First-principles data

SrAlSi (P-6m2), r2SCAN structure by LAK -> v<sub>F</sub> (Fermi-surface average) 6.43 ×10⁵ m/s